LDA run on monoclinic MnNiS4 (space group C2/m), 2D sheet, 1 layer (remark: doubtful: it includes the strain energy of another functional's geometry) finished: formation energy per atom = -0.41 eV per atom
HSE06 run on V4C2PS (space group P-6m2) (remark: doubtful: it includes the strain energy of another functional's geometry) finished: formation energy per atom = -0.83 eV per atom
PET-OMAD-S (machine-learned potential) run on monoclinic CaAg3Ga3 (space group P21/m) finished: formation energy per atom = -0.25 eV per atom
MACE-MPA-0 (machine-learned potential) run on Zr2Pd3PtSi4 (space group C222) finished: formation energy per atom = -0.84 eV per atom
HSE06 run on hexagonal TiAuAl (space group P-6m2) (remark: doubtful: it includes the strain energy of another functional's geometry) finished: formation energy per atom = -0.48 eV per atom
HSE06 run on tetragonal CaNi4Sb2 (space group I4/mcm) (remark: doubtful: it includes the strain energy of another functional's geometry) finished: formation energy per atom = -0.44 eV per atom
MACE-MPA-0 (machine-learned potential) run on orthorhombic TiVGe (space group Pnma) finished: formation energy per atom = -0.55 eV per atom
HSE06 run on Ir4Co2Ru3 (space group Immm) (remark: doubtful: it includes the strain energy of another functional's geometry) finished: formation energy per atom = 0.23 eV per atom
BEEF-vdW run on trigonal Zr3S2Se4 (space group P3m1) finished: formation energy per atom = -1.44 eV per atom
r2SCAN run on monoclinic Cd5STeSe3 (space group Cm) finished: formation energy per atom = -0.59 eV per atom
r2SCAN run on orthorhombic Ca4FePtO8 (space group Cmmm) finished: formation energy per atom = -2.32 eV per atom
HSE06 run on hexagonal Zr3CoAl3Sn2 (space group P-62m) (remark: doubtful: it includes the strain energy of another functional's geometry) finished: formation energy per atom = -0.53 eV per atom
HSE06 run on orthorhombic Fr2Ni3Te4 (space group Fmmm) (remark: doubtful: it includes the strain energy of another functional's geometry) finished: formation energy per atom = -0.67 eV per atom
OFR2 run on monoclinic Sr2Ag2ZrSe5 (space group C2/m) (remark: doubtful: it includes the strain energy of another functional's geometry) finished: formation energy per atom = -1.32 eV per atom
PET-MAD-S 1.6 (machine-learned potential) run on orthorhombic CdIrSn2 (space group Cmcm) finished: formation energy per atom = -0.16 eV per atom
LDA run on tetragonal Pt2CuAl (space group I4/mmm) (remark: doubtful: it includes the strain energy of another functional's geometry) finished: formation energy per atom = -0.73 eV per atom
PBEsol+D3(BJ) run on trigonal AlGaGe2S6 (space group P312) (remark: doubtful: it includes the strain energy of another functional's geometry) finished: formation energy per atom = -0.68 eV per atom
r²SCAN+rVV10 run on orthorhombic Ag2CdSiS2Se2 (space group Fmm2) finished: formation energy per atom = -0.50 eV per atom
PBEsol run on tetragonal Au2Cu2SnBi (space group I4mm) finished: formation energy per atom = -0.05 eV per atom
vdW-DF-cx run on TiVC (space group I41md) (remark: doubtful: it includes the strain energy of another functional's geometry) finished: formation energy per atom = -0.61 eV per atom
optB88-vdW run on triclinic Pt4Se5STe2 (space group P1) (remark: doubtful: it includes the strain energy of another functional's geometry) finished: formation energy per atom = -0.29 eV per atom
r2SCAN run on monoclinic CsCuAs (space group C2/m) finished: formation energy per atom = -0.39 eV per atom
MS-B86bl run on trigonal Ga6N3PAs2 (space group P31m) (remark: doubtful: it includes the strain energy of another functional's geometry) finished: formation energy per atom = -0.03 eV per atom
r²SCAN+rVV10 run on tetragonal V3Ru4Ni (space group I4/mmm) finished: formation energy per atom = -0.25 eV per atom